Computed values

Within r2SCAN on HSE06 geometries, a vacancy on the Ga sublattice next to a Ca-for-Ga substitution in monoclinic Ga₂O₃ (charge -1, spin 1/2, on the Ga site with 4 O at a mean 1.84 Å and the Ga site with 6 O at a mean 2.00 Å, about C1 symmetry, nucleus: Ga with 4 O at 1.80 to 1.97 Å, 2.71 Å from the atom with the most spin) is found to have a ⁶⁹Ga nuclear quadrupole coupling eQV_zz/h of 45.1 MHz and a Voronoi spin population of the atom of -0.004 electrons.

A Ti-for-Hf substitution next to a N-for-O substitution in baddeleyite-type HfO₂ (charge 0, spin 1/2, on the O site with 3 Hf at a mean 2.08 Å, about C1 symmetry, nucleus: Hf with 6 O at 2.02 to 2.27 Å and 1 N at 2.22 Å, 2.22 Å from the atom with the most spin) was studied in PBEsol on HSE06 geometries (remark: this charge is never the stable one), where its Voronoi spin population of the atom equals -0.004 electrons.

Within a collision-limit estimate on r2SCAN-D4//PBE0-D3(BJ), the gas-phase reaction [ZnMeI]2 → 2 ZnMeI (remark: not checked against measurements) is found to have an upper-limit estimate of log10(k_∞ / s⁻¹) at T = 200 °C of 10.3, an upper-limit estimate of log10(k_∞ / s⁻¹) at T = 300 °C of 11.4 and an upper-limit estimate of log10(k_∞ / s⁻¹) at T = 400 °C of 12.2.

Within HSE06 on r2SCAN geometries, an O atom (bonded to 4 Zn; 2.99 Å from the defect) at an O vacancy with one H 2.5 Å away (charge -1; as H on metal; the missing O was bonded to 1 In and 3 Zn; the metals nearest to the vacant site are In at 1.6 Å, Zn at 1.8 Å, Zn at 1.8 Å, Zn at 2.1 Å and In at 3.4 Å) in amorphous In-Zn-O with In:Zn = 1:2 (remark: such values missed their lab check; a learned potential made the glass; it may ionize in a larger cell; metals trap two of the electrons, and in HSE06 such forms are almost never as stable as charge +1) is found to have a ¹⁷O QCC (C_Q) of 1.57 MHz.

A Be interstitial defect next to a Fe-for-Ga substitution in wurtzite GaN (space group P6₃mc) (charge +2, Cs symmetry, local vibrational mode: the 5th highest of 5, in a phonon gap) was studied in DFT-r2SCAN (remark: its lab check passed, but had no case like this), where its harmonic wavenumber ν̃ equals 454 1/cm.

the reaction Mo(CH2CHCH2)Cp(CO)2* → Mo(CH2CHCH2)(CO)2* + (Cp)* on Mo(110) precovered with 11.4 O per nm² (1.75 nm² cell) was studied in harmonic transition-state theory on rev-vdW-DF2 (remark: this method missed its lab check on clean surfaces' barriers; the layer has a lower arrangement that the search missed; the layer rearranges into a higher form than its reference, and a lower one may exist; a lower path may have been missed; only an estimate, as no saddle converged; may be too fast, as any rise to the separated fragments isn't counted; DFT didn't follow the whole path), where its log10 of the reactive sticking probability at 300 °C, assuming no blocking by the layer equals -19.4.

NiCl₂* → NiCl* + Cl* on Si-terminated NiSi₂(111) with 8.7 Cl nm⁻² preadsorbed (periodic surface cell of 1.15 square nanometres) was studied in optB88-vdW//rev-vdW-DF2 (remark: the same calculation in rev-vdW-DF2 missed its lab check on clean surfaces' barriers; the surface itself rearranges; the saddle has no imaginary mode on a rigid slab), where its activation energy (E_a) relative to the adsorbed reactant state equals 0.55 eV.

an antiparallel bilayer of H-WTe2 on GaS in AbbA BaB stacking (registry given bottom first, anions in caps, strained to a shared lattice constant a) was studied in r2SCAN+rVV10 (remark: not checked against measurements), where its distance from the top atomic plane of the lower layer to the bottom atomic plane of the upper layer equals 3.410 Å, its dipole potential step (upper vacuum relative to lower vacuum) equals -9.4 mV, its interlayer shear phonon frequency with the layers treated as rigid equals 14.8 1/cm, its interlayer breathing frequency ω_LB in the rigid-layer model equals 26.5 1/cm and its interlayer electron transfer (bottom to top) equals -0.34 ×10¹² cm⁻².

Within DFT-r2SCAN, an In atom (bonded to 5 O; 3.64 Å from the defect) at an O vacancy holding two H (charge +2; as one H on metal and a hydroxyl; the missing O was bonded to 3 Ga; nearest metals Ga at 1.8 Å, Ga at 2.3 Å, Ga at 2.7 Å, Ga at 3.0 Å and Ga at 3.0 Å) in amorphous In-Ga-O with In:Ga = 1:2 (remark: such values missed their lab check, which had only other elements; a learned potential made the glass; the sign means little, as η is near 1) is found to have a C_Q(¹¹⁵In) of 279 MHz and a quadrupolar asymmetry parameter η_Q of 0.98.

the cleavage of the Si-N bond in Si(NHSiH₃)(OH)₂-NHSiH₃ (Si3N4 cluster model) by aqueous F⁻ in the presence of NH₄⁺ (1 M pre-complexed etchant, +3 explicit H2O, associative route) was studied in ωB97M-V/C-PCM//B3LYP-D4 (remark: this method missed its lab check; ωB97M-V's Si-N barriers are far below those from measured etch rates), where its Gibbs free energy barrier at 25 °C (largest rise from the reactants or any preceding minimum) equals 47.8 kJ mol⁻¹ and its lg(k/s⁻¹) per bond from Eyring theory at 25 °C and c(preassociated etchant) = 1 mol/L equals 4.4.

Within DFT-PBEsol, the band of the Ge-Cl stretch of Cl bonded to Ge (8 modes per cell) on Cl–Ge(100)(2×1) with one Ge–Cl bond per dimer atom (slab model with a cell area of 1.3 nm²) (remark: not checked against measurements; rough, from few k-points) is found to have an I_IR per cell (in-plane, x + y) of 150 km/mol.

Ca on La's site in rhombohedral LaAlO3 (space group R-3c) (net spin 2 μB at charge +1 and 1 μB at charge 0) was studied in DD-r2SCAN (remark: from an extrapolated curve; such barriers missed their lab check, and real ones can be far lower), where its classical barrier for hole capture at charge state 0 (configuration-coordinate diagram) equals 0.04 eV and its Marcus barrier height for hole trapping at the defect with charge 0 equals 0.06 eV.

Within ωB97M-V/SMD//B3LYP-D4 with 12 explicit outer waters, [TiO(C₂H₄NO₂)(OH)₃(H₂O)]²⁻(aq) + C₂H₅NO₂(aq) ⇌ [TiO(C₂H₄NO₂)₂(OH)₂]²⁻(aq) + 2 H₂O (ligand, in any protonation state: glycinate) (remark: not checked against measurements, and ωB97M-V/SMD's mean absolute error on binding constants is 2.5 log units) is found to have a log K at 25 °C of 5.4 and a standard reaction Gibbs energy at 25 °C of -31.1 kJ mol⁻¹.

Within optB88-vdW on rev-vdW-DF2 geometries, an ordered monolayer of the phosphonic acid C11H26NO3P (R-PO(OH)2 → RPO3H* + H*, R = 11-aminoundecyl, H* on a surface anion) on rutile TiO₂, clean (110) surface (packing density 3.49 molecules/nm², 2 per supercell) (remark: not checked against measurements; sensitive to the slab's thickness; protons moved, so the layer isn't quite the equation's product) is found to have a ΔE_rxn per molecule (vs uncoated surface + gas, negative if favourable) of -3.86 eV.

An O atom (bonded to 4 Zn; 3.64 Å from the defect) at interstitial H (charge -1; as a hydroxyl; nearest metals In at 2.5 Å, In at 2.5 Å, Zn at 2.9 Å, In at 2.9 Å and Zn at 3.0 Å) in amorphous indium gallium zinc oxide with an atomic ratio of In:Ga:Zn = 2:1:3 was studied in LAK on r2SCAN geometries (remark: such values missed their lab check; a learned potential made the glass; metals trap two of the electrons, and in HSE06 such forms are almost never as stable as charge +1; includes a lasting rearrangement of the glass), where its ¹⁷O QCC (C_Q) equals 2.60 MHz.

Within PBE0-D3(BJ)/SMD//B3LYP-D4, aq. Br₂ oxidation of Al(OH)₂(H₂O)-NH₂ (Al-N bond, AlN cluster model) (explicit solvation by 3 extra waters, 1 molar etchant, oxidation in more than one elementary step) (remark: this method missed its lab check; the metal has fewer neighbors than in many solids, so may react far more easily than its film; the metal may hold too few waters; ωB97M-V's barriers on metals are below measured ones) is found to have a Gibbs free energy barrier at 25 °C (largest rise from the reactants or any preceding minimum) of 91.7 kJ mol⁻¹ and a common logarithm of the transition-state theory (TST) rate per bond per second in 1 molar etchant at 25 °C of -3.3.

Within r2SCAN on r2SCAN+rVV10 geometries, an O atom (bonded to 3 Al of the surface) of reacted W(CO)6 (split into C6O5W (on Al) and O (on Al)) on bare Al(111) surface (0.91 nm⁻² coverage) (remark: other products may be lower) is found to have a Bader atomic charge q(O) in the electronic ground state of -1.75 e, a Bader charge on O in the core-hole state, including the charge of the hole of -1.06 e and an adsorbate's uptake of Bader electrons in response to core ionisation (overstates the charge transfer) of 0.37.

A vacancy on the O sublattice next to a La-for-Hf substitution in HfZrO₄ (space group Pc) (polar orthorhombic phase, Hf and Zr in alternate (001) planes, charge 0, spin 1/2, on the O site with 2 Hf and 1 Zr at a mean 2.11 Å, about C1 symmetry, nucleus: Hf with 6 O at 2.03 to 2.22 Å, 3.6 Å from the atom with the most spin) was studied in DFT-HSE06, where its Voronoi spin population of the atom equals 0.144 electrons, its s contribution to the site's PAW-sphere spin magnetisation equals 0.002 electrons, its atomic p spin population ρ_p (PAW sphere) equals 0.005 electrons and its N_d↑ − N_d↓ in the atom's PAW sphere equals 0.055 electrons.

Within DFT-r2SCAN, an O atom (bonded to 2 Ga and 2 Zn; 2.59 Å from the defect) at interstitial H (charge -1; as H on metal; nearest metals Zn at 1.6 Å, Ga at 1.7 Å, Ga at 3.1 Å, Zn at 3.2 Å and Zn at 3.4 Å) in amorphous Ga-Zn-O with Ga:Zn = 1:5 (remark: not checked against measurements; a learned potential made the glass; usually not the lowest form at this charge; without the cell's charged background, about 0.2 eV higher per unit of positive charge; with the core hole its sign may differ) is found to have an initial-state oxygen 1s core-electron binding energy minus its mean value in the film without defects of -0.16 eV and a defect-induced initial-state shift in the O 1s binding energy of the same atom of -0.14 eV.

An In atom (bonded to 5 O; 3.94 Å from the defect) at an O vacancy (charge +2; the missing O was bonded to 2 In, 1 Ga and 1 Zn; nearest metals In at 2.3 Å, Zn at 2.3 Å, In at 2.9 Å, Ga at 2.9 Å and Ga at 3.4 Å) in amorphous indium gallium zinc oxide with an atomic ratio of In:Ga:Zn = 2:3:1 was studied in DFT-r2SCAN (remark: such values missed their lab check, which had only other elements; a learned potential made the glass), where its C_Q(¹¹⁵In) equals -220 MHz and its quadrupolar asymmetry parameter η_Q equals 0.64.

A vacancy on the W sublattice next to a C-for-S substitution in 2H-WS₂ (space group P6₃/mmc) (2H polytype, experimental lattice parameters, 0 charge state, C1-symmetric) was studied in DFT-HSE06, where its mean separation of the defect's carbon atom from 3 neighbouring sulfur atoms equals 1.788 Å.

Within RPBE+D4, Ti_Ni at the CSL interface between NiAl(110) and bilayer graphene (one solute atom per 1.04 nm², matched at 9:20 surface cells, rotated by 30°, graphene strained by 0.8% and -1.2%) (remark: the same calculation in r2SCAN missed its lab check; an idealized interface, with no sites tried inside the graphene; its dispersion energy is unsure; its electronic state is unsure) is found to have a Rice-Wang strengthening energy per solute atom (negative if embrittling) with the solute on the graphene fracture surface of 4.48 eV.

the 2×1 dimer-reconstructed (100) face of Si₀.₅Ge₀.₅, with one H bonded to each dimer atom, once it has adsorbed 19.6 × 10¹⁴ O cm⁻² (in-plane supercell area: 1.23 nm2) was studied in RPBE//r2SCAN+rVV10 (remark: a rebuilt layer, which a real surface needn't reach; one random arrangement of the alloy; r2SCAN+rVV10 missed its lab check on level shifts), where its change in the vacuum level from the unmodified surface, with potentials aligned deep in the slab equals 0.31 eV.

subsurface interstitial H under the Si-terminated TaSi2(10-12) surface (the most weakly bound atom of an adsorbed layer of 9.8 H atoms/nm² (10 per cell), with the others left on the surface, most stable site 2.15 to 4.3 Å deep) was studied in BEEF-vdW on rescaled rev-vdW-DF2 geometries (remark: the same calculation in rev-vdW-DF2 missed its lab check on pure metals; reference state: metastable, as a structure with another adatom moved lies lower), where its energy relative to the H adatom equals 0.93 eV.

the reaction SiH3Cl* → SiH2Cl* + H* on Si-terminated PtSi(011) (axes b < a < c) precovered with 3.8 CH2CHCH2 per nm² (periodic surface cell of 1.58 square nanometres) was studied in rev-vdW-DF2, where its stretched Si-H bond length in the TS geometry (bond breaking) equals 1.66 Å, its imaginary frequency of the transition state (magnitude, rigid slab) equals 151 1/cm, its net atomic Bader charges summed over the adsorbate in the transition state equals -0.23 e and its ΔZPE‡ (forward) equals -0.09 eV.

Within PW6B95-D3(BJ)//ωB97X-D3(BJ), the gas-phase oxidative addition Ir(EtCp)(CO) + CH4 → IrH(EtCp)(CH3)(CO) (remark: the same calculation in ωB97M-V missed its lab check on activation energies; strong spin-orbit coupling is left out) is found to have a transition-state enthalpy relative to the separated reactants at 298 K for the triplet pathway of 145.9 kJ mol⁻¹.

Within RPBE//rev-vdW-DF2, the reaction 0.1071 Mo5Si3(s) + SiH3Cl(g) → 0.5357 MoSi2(s) + 1/4 SiCl4(g) + 3/2 H2(g) (remark: not checked against measurements) is found to have a ΔE_rxn (electronic) of -0.42 eV, a reaction Gibbs energy at 200 °C with all gaseous species at partial pressures of 1 bar of -0.73 eV, a reaction Gibbs energy at 300 °C with all gaseous species at partial pressures of 1 bar of -0.79 eV and a reaction Gibbs energy at 400 °C with all gaseous species at partial pressures of 1 bar of -0.84 eV.

Within rev-vdW-DF2, the band of the in-plane vibration of H bonded to three Ru (mixed with the up-and-down vibration of H bonded to three Ru; the higher in wavenumber of 2 such; one mode per cell) at the reacting site after the step BH3 → BH2* + H* on bare Ru(0001) (1.0 nm² cell) (remark: not checked against measurements; the product may have lower forms) is found to have a per-cell infrared absorption intensity for light polarized normal to the surface of 0.2 km/mol.

Within r2SCAN on HSE06 geometries, a Nb-for-Zr substitution next to a N-for-O substitution in m-ZrO₂ (charge -1, spin 1/2, on the O site with 4 Zr at a mean 2.21 Å, about C1 symmetry, nucleus: O with 3 Zr at 2.16 to 2.26 Å and 1 Nb at 2.20 Å, 2.2 Å from the atom with the most spin) (remark: in a test radical the isotropic part was over 25% off the all-electron value) is found to have an isotropic ¹⁷O hyperfine constant A_iso of -3.35 MHz and an A_dip(¹⁷O) (A∥ = A_iso + 2A_dip) of -3.79 MHz.

Within optB86b-vdW on r2SCAN geometries, a Pd-for-C substitution in TaC (space group Fm3̄m) (remark: not checked against measurements) is found to have a defect formation energy of dissolved Pd, carbon chemical potential from diamond, Pd from its bulk of 3.91 eV.

Within r2SCAN with HSE06 band edges + a polaron self-interaction correction, a Zr-for-In substitution in InAl₃P₄ (space group P4̄3m) (ordered alloy) (remark: less sure for a partly filled d or f shell; the host's gap may be too narrow; this method missed its lab check) is found to have a trap level E_t − E_v (+/0) of 1.65 eV and a trap depth E_c − E_t (+/0) of 0.76 eV.

The reaction GeH4(g) → GeH3* + H* (dissociative adsorption; GeH3 goes to the Ga atom and H to the Sb atom) at two bonded surface atoms (bare Ga and bare Sb) on clean GaSb (110) (1.58 nm² simulation cell) was studied in HSE06-D3(BJ)//r2SCAN+rVV10 (remark: not checked against measurements), where its precursor-state adsorption energy before reaction (negative = bound) equals -0.47 eV, its energy of reaction, from isolated reactants to product equals -0.19 eV and its reaction energy at the most stable site found, from separated reactants to product equals -0.82 eV.